orthorhombic Hf0.5Zr0.5O2 between W(001) electrodes with 6.0 more O per nm², O atom (bonded to 1 W at 2.03 Å and 2 Zr at 2.12 to 2.15 Å; 3.1 Å from the defect's centre; 2.2 Å into the orthorhombic Hf0.5Zr0.5O2 from the electrode's outer plane that the polarization points towards) at N on O's site (in the electrode's outer plane that the polarization points towards) in a stack / r2SCAN (remark: one small model of the interface; the stack has a lower, rebuilt form; includes a wider rearrangement of the stack; atoms move off their sites) / ground-state atoms-in-molecules (AIM) charge on O: -1.35 e / increase in electron population on the core-hole atom from states within about 1 eV of the Fermi energy: -0.03
clean (-111)-oriented monoclinic HfO$_2$ surface, surface O atom (bonded to 2 Hf, and to Ta of the adsorbate; 0.1 Å above the adsorbate-free surface's top heavy atom) beside reacted TaF5 (split into F4Ta (on Hf and O) and F (on Hf)), adsorbate coverage of 0.76 per nm² / r2SCAN on r2SCAN+rVV10 geometries (remark: other products may be lower) / initial-state Bader charge of O (no core hole): -1.21 e / Bader charge of O with the core hole (hole charge included): -0.74 e
tetragonal O$_3$SrTi, H interstitial complexed with a Na-for-Sr substitution, net charge 0 e / r2SCAN / Q_O (Bader, single atom at r = 1.9 Å from the defect centre): -1.33 e / mean QTAIM charge q(O) of 3 atoms 2.6 Å from the centre of the defect: -1.29 e / Q_O (Bader, single atom at r = 2.7 Å from the defect centre): -1.29 e / mean QTAIM charge q(O) of 2 atoms 3.0 Å from the centre of the defect: -1.29 e / mean QTAIM charge q(Ti) of 2 atoms 3.0 Å from the centre of the defect: 2.29 e / Q_O (Bader, single atom at r = 3.1 Å from the defect centre): -1.29 e
monoclinic O$_2$Zr (space group P2$_1$/c, no. 14), O vacancy complexed with a Ta-for-Zr substitution, charge -1, on the O site with 4 Zr at 2.15 to 2.27 Å, atom: O with 1 Ta at 2.01 Å and 2 Zr at 2.05 to 2.10 Å, 2.0 Å from the defect / r2SCAN (remark: the vacancy's electrons may be shared out unevenly) / ground-state partial charge on oxygen from Bader analysis: -1.29 e / Bader charge difference Δq of O (defective minus pristine crystal): 0.01 e